Computed values

| formula | case | method | mean length of its Al-Al bonds to the surface (before the kick) [Å] | q(Al) of the kicked atom (Bader partitioning, before recoil) [e] | mean partial charge from Bader analysis on the aluminum attached to it before momentum transfer [e] |
|---|---|---|---|---|---|
| clean Al(110) surface | recoil ejection of Al from the surface, kick along the outward normal to the Al atom, which has 7 Al-Al bonds to the surface and is outermost, 0.90 nm² cell at 0 K | r²SCAN | 2.78 | -0.13 | 0.04 |